Q: What does CCSD(T) embedded in RPA+ give for migration of the N interstitial in hexagonal lanthanum(III) oxide (+3 charge state) (remark: this method missed its lab check)?
A: The migration barrier in the (0 0 1) plane is 0.46 eV.

Q: What does r2SCAN give for migration of the Li interstitial in 3C-carborundum (space group F-43m) (+1 charge state)?
A: The migration barrier in all three dimensions is 2.03 eV.

Q: What does HSE06 on a learned potential's paths give for migration of the O interstitial in La₃O₆Y (space group Ia-3) (ion charge: -2, path: the easiest)?
A: The migration energy ΔE_m is 1.00 eV.

Q: What does HSE06 give for H migration by the interstitial mechanism in Ge (space group Fd-3m) (diamond-cubic, charge -1)?
A: The migration barrier in all three dimensions is 0.64 eV.

Q: What does HSE06 give for migration of the Cr interstitial in wurtzite zinc monoxide (+3 charge state, unpaired electrons: 3) (remark: this method missed its lab check)?
A: The migration barrier in the (0 0 1) plane is 1.26 eV.

Q: What does r²SCAN+U on a learned potential's paths give for Li migration by the vacancy mechanism in LiVSi2O6 (space group C2/c) (charge: 1, path: the easiest)?
A: The migration energy ΔE_m is 1.76 eV.

Task: estimate the r2SCAN result for migration of the Zn interstitial in cuprite dicopper oxide (space group Pn-3m) (+2 charge state) (remark: In r2SCAN a form with the displaced host atom further from the guest, or the host further rearranged, lies up to 0.1 eV below the lowest compact form; The lowest form's or the saddle's largest moves, in the smaller cell and then in HSE06, add up to over 0.8 Å, so HSE06's value is less sure).
Answer: migration barrier in all three dimensions 0.33 eV

Task: estimate the r2SCAN result for migration of the Ga interstitial in α-quartz germanium oxide (space group P3₁21) (+1 charge state) (remark: The lowest form's or the saddle's largest moves, in the smaller cell and then in HSE06, add up to over 0.8 Å, so HSE06's value is less sure).
Answer: migration barrier height along [0 0 1] 1.12 eV and upper-bound migration barrier for 3D percolation 2.26 eV

Task: estimate the r²SCAN on a learned potential's paths result for migration of the Zn interstitial in brannerite-type zinc metavanadate (ion charge: 2, path: the easiest).
Answer: migration energy ΔE_m 0.38 eV

Q: What does HSE06 give for migration of the Mn interstitial in monoclinic hafnium dioxide (space group P2₁/c) (+2 charge state, unpaired electrons: 3) (remark: If the spin changes on the way, to 5 unpaired electrons, the barrier in r2SCAN could be as low as 2.97 eV; If the spin changes on the way, to 5 unpaired electrons, the barrier in HSE06 could be as low as 2.69 eV)?
A: The migration barrier height along [1 0 1] is 3.53 eV.

Q: What does r2SCAN give for diffusion of Y-site La via Y vacancies in bixbyite yttrium(III) oxide (space group Ia-3) (-3 charge state)?
A: The migration barrier in all three dimensions is 2.73 eV and the highest saddle-point energy for solute jumps is 2.32 eV.

Task: estimate the RPA+ on HSE06's orbitals result for Ti migration by the interstitial mechanism in Ga2O3 (β-phase, charge +2) (remark: In r2SCAN a form with the displaced host atom further from the guest, or the host further rearranged, lies up to 0.2 eV below the lowest compact form; In r2SCAN, at the highest saddle, a mostly filled level lies 0.21 eV above the host's conduction edge, so with that method's gap the defect may not hold this charge there; The program warned of excitonic_instability at the lowest form or on the highest hop, so an electronic state may not be the lowest; At the highest saddle the closed shell isn't the lowest electronic state; HSE06's gap at that k-point is only 0.41 eV in one structure, and the RPA is unsure at small gaps; HSE06's own value at that k-point differs by 0.38 eV from that with the cell's usual sampling, so the defect's levels disperse or its state differs; The program warned of excitonic_instability and gap_may_close; this method missed its lab check).
Answer: E_mig for diffusion along [0 0 1] 1.46 eV

Q: What does RPA+ on r²SCAN's orbitals give for migration of the F interstitial in zincblende boron nitride (+1 charge state) (remark: r2SCAN's barrier changed by +0.38 eV from the smaller supercell to the larger, so it may not be converged in the cell's size; this method missed its lab check)?
A: The migration energy for three-dimensional diffusion is 1.81 eV.

Q: What does HSE06 give for migration of the In interstitial in fluorite-type calcium difluoride (space group Fm-3m) (+1 charge state) (remark: r2SCAN's barrier changed by -0.34 eV from the smaller supercell to the larger, so it may not be converged in the cell's size)?
A: The migration barrier in all three dimensions is 1.69 eV.

Task: estimate the RPA+ on r²SCAN's orbitals result for v_{O} migration in corundum aluminium oxide (+2 charge state) (remark: not checked against measurements).
Answer: migration barrier for the shortest hop (2.53 Å) 1.05 eV

Task: estimate the CCSD(T) embedded in RPA+ result for migration of the N interstitial in ordered zincblende Si₀.₅Ge₀.₅ (-1 charge state) (remark: The program warned of gap_may_close; The region's orbitals weren't clearly set apart from the rest in both structures, so the two regions may not be alike; The program warned of embedding_orbital_count_uncertain and gap_may_close).
Answer: migration energy for three-dimensional diffusion 1.12 eV